Calculated properties

| compound | symmetry | method | remark | Fermi velocity averaged over the Fermi surface [10⁵ m/s] |
|---|---|---|---|---|
| BaNi | P63/mmc | revTPSS | doubtful | 2.313 |